{"formula": "orthorhombic HfPd2Au", "sg": "Fmmm", "xc": "PBEsol", "density of states within about 0.4 eV of the Fermi level [states/eV per atom]": 0.295}